Calculated properties

Task: estimate the ωB97M-V//ωB97X-D3(BJ) result for RuOF4 + SiHCl3 → RuO(SiCl3)F3 + HF (silylation, gas phase) (remark: not checked against measurements; a species has a lower, rearranged form).
Answer: enthalpy change of the reaction at 298 K -96.9 kJ/mol, ΔG_r at 1 bar and 100 °C -92.7 kJ/mol, ΔG_r at 1 bar and 200 °C -90.9 kJ/mol, ΔG_r at 1 bar and 300 °C -89.1 kJ/mol and ΔG_r at 1 bar and 400 °C -87.3 kJ/mol

Task: estimate the TASK result for V_Si near the Si3N4/Si(001) interface (3.8 Å into the Si from interface 1, at a site bonded to 4 Si) (remark: one site in one model; one charge is only metastable; includes a wider rearrangement of the stack; the same calculation in HSE06 missed its lab check).
Answer: defect level (+2/+1) above E_V of silicon -0.19 eV

Q: What does r2SCAN+rVV10 give for a bilayer of WSiGeN4 (N-Si-N-W-N-Ge-N from the bottom) on MoSi2N4 with its upper layer shifted 5/6 of the cell's long diagonal from AbBcBbA AbBcBbA stacking (sites lettered from the bottom, anions in capitals, strained to a common lattice, AbBcBbA BcCaCcB is at 1/3) (remark: not checked against measurements)?
A: The ΔE relative to AbBcBbA BcCaCcB stacking is 40.12 meV per unit cell, the vertical separation between the closest atomic planes of neighboring layers is 3.260 Å and the potential step (top vacuum minus bottom vacuum) is -584.9 mV.

Q: What does binary-encounter-Bethe (BEB) theory on Hartree-Fock orbitals with an ωB97M-V threshold give for gaseous MoCl5(thf) (name: pentachloro(tetrahydrofuran)molybdenum) (remark: not checked against measurements; its ionization threshold is unsure)?
A: The electron-impact TICS at 10 eV is 0.0829 Å², the electron-impact TICS at 12 eV is 0.343 Å², the electron-impact TICS at 15 eV is 2.91 Å², the electron-impact TICS at 20 eV is 9.56 Å², the electron-impact TICS at 30 eV is 19.2 Å² and the electron-impact TICS at 50 eV is 27.6 Å².

Q: What does optB88-vdW//rev-vdW-DF2 give for SiH2Cl on the Si-terminated tetragonal WSi2(112) surface at an initial O coverage of 12.9 atoms/nm² (simulation cell of 1.24 nm² in the surface plane) (remark: the same calculation in rev-vdW-DF2 missed its lab check on clean surfaces; the surface itself rearranges; may include a further rebuilding of the surface)?
A: The reaction energy to form it from the gases SiH4, HCl and H2 is -1.16 eV and the adsorption energy penalty vs. the clean surface (positive = weaker binding) is 0.60 eV.

Q: What does r2SCAN+rVV10 give for a surface Ta atom (bonded to 5 N, and to C of the adsorbate; 0.4 Å below the adsorbate-free surface's top heavy atom; one of 2 alike) beside reacted CF3 (split into CF2 (on Ta) and F (on Ta)) on clean c-TaN(100) with a distorted structure (adsorbed at a surface density of 0.65 × 10¹⁴ per cm²) (remark: the thin slab distorts; the surface is metastable, as it has a lower form; other products may be lower)?
A: The smallest bond length d(Ta–N) is 2.21 Å, the largest bonded Ta–N distance is 2.44 Å and the distance from surface Ta to the bonded C atom of the adsorbate is 2.25 Å.

Task: estimate the r2SCAN+rVV10 result for the etch step *AlF + *N + HF(g) + H2O(g) → *AlF-F + *N-H + H2O(g), where F is shared with Al (HF splitting its H-F bond over AlF and N, with H2O as the proton's relay) on AlN(10-10) surface with one terminal Al-F bond per top-layer Al and one terminal N-H bond per top-layer N (periodic slab with a lateral area of 0.93 nm²).
Answer: dipole moment change Δμ_z per cell (z pointing out of the surface, after minus before the step, any volatile product removed) -0.08 e Å

Q: What does LAK on r2SCAN+rVV10 geometries give for 2H-WSe2 (P63/mmc) with F on 2.08% of the Se sites (6.7×10²⁰ cm⁻³) (bulk layered crystal, periodic array of neutral dopants, at the undoped r2SCAN+rVV10 lattice, site symmetry m, no spin-orbit coupling) (remark: not checked against measurements; another form is close in energy, and other methods may prefer it)?
A: The computed mean energy of the majority-spin in-gap impurity band above the valence band maximum is 0.21 eV, the computed offset from the valence band maximum to the bottom of the majority-spin in-gap dopant band is 0.16 eV, the computed upper edge of the majority-spin impurity band in the gap, measured from the valence band maximum is 0.23 eV, the majority-spin in-gap impurity band (IB) filling factor is 100 %, the dopant (F) contribution to the spin-majority defect band in the gap is 6 % and the contribution of the atoms neighboring F to the majority-spin in-gap impurity band is 60 %.

Task: estimate the optB88-vdW//rev-vdW-DF2 result for the reaction HCl* → Cl* + H* on Si-terminated CoSi2(111) precovered with 5.4 N per nm² (1.12 nm² cell) (remark: not checked against measurements; the surface itself rearranges; the layer rearranges into a lower form than its reference; an adsorbed state may be short-lived; only a state on top of the layer, and a chemisorbed one may have been missed; may include a further rebuilding of the surface; the layer is metastable).
Answer: surface reaction energy ΔE, each adsorbate in its own cell -1.02 eV

Task: estimate the rev-vdW-DF2 on r2SCAN+rVV10 geometries result for one H2 molecule in Y2Si2O7 glass (at one cell's bottleneck, in a ring of 3 Y, 2 Si and 5 O atoms, centred 1.8 Å from the nearest atom of the undisturbed glass, closest contact H to O 1.93 Å) (remark: not checked against measurements; a learned potential made the glass; bonds of the glass change).
Answer: permeation activation energy E_P (maximum along the most favorable pathway through the glass, measured from the free gas) 1.52 eV and energy barrier for diffusion along the easiest path through the glass (highest point minus lowest-energy site) 1.57 eV

Q: What does DFT (r2SCAN) give for SiC (F-43m) (in shear on (001) along [110], other stresses relaxed)?
A: The strain perpendicular to the slip plane at a shear strain of 1.4% is 0.0 %, the strain perpendicular to the slip plane at a shear strain of 3.5% is 0.1 %, the strain perpendicular to the slip plane at a shear strain of 7% is 0.5 %, the strain perpendicular to the slip plane at a shear strain of 10.5% is 1.2 %, the strain perpendicular to the slip plane at a shear strain of 14% is 2.0 % and the strain perpendicular to the slip plane at a shear strain of 17.5% is 3.0 %.

Task: estimate the r2SCAN+rVV10 result for the reaction ZrH3* + F* + H2(g) → ZrH4* + HF(g) at a top Zr atom (originally bonded to 6 F) on glassy ZrF4 (lateral cell area of 1.39 nm²) (remark: not checked against measurements; one site of one small amorphous model).
Answer: ΔE_uptake of the ligand 2.11 eV

Task: estimate the HSE06 on r2SCAN geometries result for GaSb (F-43m) with C on 6.25% of the Sb sites (1.1×10²¹ cm⁻³) (periodic array of neutral dopants, at the undoped r2SCAN+rVV10 lattice, no spin-orbit coupling) (remark: not checked against measurements).
Answer: root-mean-square matrix element for hole scattering by dopants, multiplied by the cell volume, at wavevector transfer 0.73 Å⁻¹ and 0.32 eV from the band edge 130 eV Å³

Q: What does rev-vdW-DF2 give for an ordered monolayer of the phosphonic acid C10H6F17O3P (R-PO(OH)2 → RPO3H* + ½ H2, R = 1H,1H,2H,2H-perfluorodecyl) on adsorbate-free Pt(111) surface (3 molecules/nm², 1 per cell) (remark: this kind of calculation missed its lab check)?
A: The monolayer thickness (top atom of the uncoated surface to top atom of the molecules, excluding H) is 13.3 Å.

Q: What does r2SCAN+rVV10 on rev-vdW-DF2 geometries give for an ordered monolayer of the thiol C6H6S (R-SH → RS* + ½ H2, R = phenyl) on bare Ti(0001) (remark: not checked against measurements; r2SCAN+rVV10's magnetism here may be an artefact; a small difference, which magnifies errors; at one density or more, a ring has leant over, and binds through its carbons; at one density or more, a packing with broken molecules is lower, so the layer may not last; at one density or more, without spin, though the layer may be magnetic)?
A: The reaction energy per additional molecule as coverage goes from 3.37 to 3.85 nm⁻² (negative if favourable) is -8.9 eV.

Task: estimate the rev-vdW-DF2 result for the band of the C-C stretch of CH3 bonded to C (mixed with the C-C stretch of CH2 bonded to C and Si; one mode per cell) at the reacting site after the step O-H* + Si(nPr)Cl3 → O-Si(nPr)Cl2* + HCl on α-cristobalite SiO2(101) surface with 4.9 single silanol groups per nm² (lateral cell size 1.6 nm²) (remark: such values missed their lab check in r2SCAN+rVV10; the product may have lower forms).
Answer: ν̃_harm 1022 cm⁻¹

Q: What does HISS + one-dimensional multiphonon theory with HSE06 coupling give for N on the O site in A-La2O3 (overall spin moment 0 μB when the defect charge is +1, 1 μB when it is 0, metastable arrangement when it is 0) (remark: one charge is never the lowest (negative U); such values missed their lab check badly, and real capture can be far faster)?
A: The electron capture cross-section σ_n at 300 K via direct multiphonon emission, defect charge q = +1 before capture is 1.8e-14 cm².

Q: What does DD-PBE0 on HSE06 geometries give for Zr on the Al site complexed with Zr on the Al site in corundum (Al2O3) (charge -1, spin 1/2, about Ci symmetry, nucleus: O with 2 Al at 1.74 to 1.83 Å and 2 Zr at 2.09 to 2.12 Å, 2.09 Å from the atom with the most spin, mean of 2 alike)?
A: The ¹⁷O Fermi contact term is 1.90 MHz, the anisotropic ¹⁷O hyperfine coupling constant b (A∥ = a + 2b) is -3.70 MHz, the ¹⁷O quadrupole coupling constant is -2.29 MHz and the N↑ − N↓ in the atom's Voronoi cell is 0.048 electrons.

Q: What does r2SCAN+rVV10 give for SiMe3(NMe2) adsorbed on fluorinated rutile GeO2(110), with 5.6 terminal F and 5.6 bridging F per nm² (molecular adsorbate, areal density 0.93 nm⁻²) (remark: the gap nearly closes, so it's sensitive to the cell and method)?
A: The min. nonbonded d(H···F), H in adsorbate, F in surface is 2.38 Å, the maximum change in Si–N bond length upon adsorption is 0.045 Å, the maximum change in Si–C bond length upon adsorption is -0.012 Å and the maximum change in C–N bond length upon adsorption is -0.010 Å.

Task: estimate the DFT (r2SCAN) result for F on the O site complexed with Al on the Y site in cubic Y2O3 (charge +1, on the Y site with 6 O at 2.25 to 2.33 Å, atom: Y with 5 O at 2.21 to 2.41 Å and 1 F at 2.31 Å, 2.3 Å from the defect).
Answer: ground-state q_Bader(Y) 2.22 e and shift in the QTAIM atomic charge of Y from its value in the defect-free crystal 0.01 e

Q: What does PBEsol (partly with r2SCAN force constants) + T-matrix and Boltzmann transport give for interstitial N in bixbyite In2O3 (Ia-3) (charge +3, no free-carrier scattering, 1e20 defects/cm³) (remark: the same calculation in r2SCAN missed its lab check on dopants that give free carriers; the defect's scattering is probably a little low; rough, as an atom is too loosely held to be harmonic)?
A: The average inverse relaxation time for phonon-defect scattering at 0.5 THz (force-constant change ΔK only) is 0.21 ns⁻¹, the average inverse relaxation time for phonon-defect scattering at 1 THz (force-constant change ΔK only) is 3.5 ns⁻¹, the average inverse relaxation time for phonon-defect scattering at 1.5 THz (force-constant change ΔK only) is 21 ns⁻¹, the average inverse relaxation time for phonon-defect scattering at 2 THz (force-constant change ΔK only) is 98 ns⁻¹, the average inverse relaxation time for phonon-defect scattering at 3 THz (force-constant change ΔK only) is 110 ns⁻¹ and the average inverse relaxation time for phonon-defect scattering at 4 THz (force-constant change ΔK only) is 100 ns⁻¹.

Q: What does r2SCAN-D4/SMD//B3LYP-D4 give for the reaction in water in which H2O2 oxidizes the Si–C bond of Si(OSiH3)2(OH)-CH3 (a molecular model of an organosilicate low-k material) (stepwise oxidation mechanism, 3 additional explicit waters, etchant concentration 1 mol/L) (remark: this method missed its lab check)?
A: The Gibbs free energy of activation ΔG‡ at 25 °C for the greatest climb from the reactants or any previously reached minimum is 123.7 kJ/mol and the decadic logarithm of the Eyring–Polanyi rate per bond in s⁻¹ at 25 °C with etchant at 1 mol dm⁻³ is -8.9.

Q: What does ωB97M-V//ωB97X-D3(BJ) give for the post-reaction complex for the gas-phase ligand metathesis ZrF4 + SiH2I2 → ZrF3I + SiH2FI (singlet spin state) (remark: not checked against measurements)?
A: The enthalpy relative to the separated reactants at 298 K is -49.9 kJ/mol.

Q: What does RPBE on r2SCAN geometries give for Ge on the Si site in Si3 Ti5 (P63/mcm) (Δμ_i ≤ 0 and vacancy E_f ≥ 0 as the only bounds on the rich limits, no limits from other compounds) (remark: not checked against measurements)?
A: The dissolution energy of Ge from bulk Ge (Ti-rich) is -1.77 eV and the dissolution energy of Ge from bulk Ge (Si-rich) is 0.23 eV.

Task: estimate the DFT (r2SCAN) result for N2 O1 Si2 (Cmc21) (sinoite, c < b < a, (100) plane sheared along [001], other stress components allowed to relax).
Answer: length of the most stretched Si–O bond at 0% shear strain 1.625 Å, length of the most stretched Si–O bond at 1.4% shear strain 1.625 Å, length of the most stretched Si–O bond at 3.5% shear strain 1.626 Å, length of the most stretched Si–O bond at 7% shear strain 1.629 Å, length of the most stretched Si–O bond at 10.5% shear strain 1.632 Å and length of the most stretched Si–O bond at 14% shear strain 1.637 Å

Task: estimate the r2SCAN+rVV10 result for a surface O atom (bonded to Ga and In, and to In of the adsorbate; 2.0 Å below the adsorbate-free surface's top heavy atom; one of 2 alike) beside the adsorbed product of the step O-InCl2* + H2O → O-InCl(OH)* + HCl (earlier: InCl3 monomer binds at O-H and loses Cl as HCl) on amorphous InGaZnO4 surface at a coverage of 6.9 OH per nm² (adsorbed at a surface density of 0.86 × 10¹⁴ per cm²) (remark: one small patch, and a learned potential made the glass; the surface is metastable, as it has a lower form; the product may have lower forms).
Answer: interatomic distance between bonded O and Ga atoms 1.85 Å, interatomic distance between bonded O and In atoms 2.14 Å and distance from surface O to the bonded In atom of the adsorbate 2.14 Å

Q: What does PBEsol on HSE06 geometries give for La on Zr's site in monoclinic ZrO2 (P21/c) (charge +2, spin 3/2, about C1 symmetry, nucleus: O with 3 Zr at 2.09 to 2.27 Å and 1 O at 2.31 Å, 8.04 Å from the atom with the most spin) (remark: a lower, rearranged state exists)?
A: The ¹⁷O Fermi contact term is -10.5 MHz, the anisotropic ¹⁷O hyperfine coupling constant b (A∥ = a + 2b) is -18.9 MHz, the ¹⁷O quadrupole coupling constant is -5.79 MHz and the N↑ − N↓ in the atom's Voronoi cell is 0.377 electrons.

Task: estimate the r2SCAN on HSE06 geometries result for W on Hf's site next to interstitial H in monoclinic HfO2 (P21/c) (charge -1, spin 1, about C1 symmetry, nucleus: O with 2 Hf at 2.04 to 2.06 Å and 1 W at 2.18 Å, 2.18 Å from the atom with the most spin).
Answer: N↑ − N↓ in the atom's Voronoi cell 0.032 electrons

Q: What does DFT (r2SCAN) give for Re on the In site in In1 P1 (lowest formation energy configuration for each q)?
A: The relaxation volume for q = +2, E_F at the VBM is -6.8 Å^3, the defect relaxation volume in charge state +2 at E_F = E_CBM is 20.6 Å^3, the biaxial strain coefficient of the formation energy ((001) plane, tensile strain positive) in charge state +2, Fermi energy at the valence-band maximum is 26 meV/% and the strain coefficient of the formation energy for uniaxial stress along [110], tension positive, charge state q = +2, E_F = VBM is 13 meV/%.

Q: What does HSE06 (relaxed in HSE06) give for self-trapped holes (a peroxide at charge +2) in amorphous Ga-Zn oxide (Ga:Zn = 1:5) (on atoms within several Å of an O site at the top of the valence band, initially bonded to Zn at 1.90, 1.98, 1.98, 2.01 Å, Fermi energy at the CBM, with respect to the defect-free film) (remark: a learned potential made the glass; not checked against measurements, and a related check on crystals missed; one site in one model)?
A: The formation energy at charge +2 is 3.44 eV.

Q: What does RPBE//rev-vdW-DF2 give for the dissociation of adsorbed NbBr5 into adsorbed NbBr4 and Br on the Cl-covered, Si-terminated NbSi2(10-12) surface (7.8 Cl nm⁻²) (simulation cell of 1.53 nm² in the surface plane) (remark: the surface itself rearranges; an adsorbed state may be short-lived; the layer has a lower arrangement that the search missed; the layer rearranges into a higher form than its reference, and a lower one may exist; the reactant is unbound in this method, so this means little)?
A: The activation energy from the adsorbed reactant is 1.51 eV.

Q: What does TASK on r2SCAN geometries give for SiGe (F-43m) with Be on 6.25% of the Si sites (1.5×10²¹ cm⁻³) (ordered alloy, periodic array of neutral dopants, at the undoped r2SCAN lattice, no spin-orbit coupling) (remark: the same calculation in HSE06 missed its lab check)?
A: The computed change in E_g on adding as many holes to the undoped host in jellium is 0.070 eV, the optical effective mass for the same hole doping modelled by a uniform neutralising background instead of dopants is 0.367 m_0 and the unscreened plasmon energy of the undoped host at matched hole density in a homogeneous neutralizing background is 3.32 eV.